Simulation summary

trigonal C4MoSi2Zr (space group No. 156), P3m1 atomic arrangement with 20% mixed pairs by DFT-PBEsol => E_rel (reference: P3m1 ordering, 40% unlike pairs) -92.43 meV/atom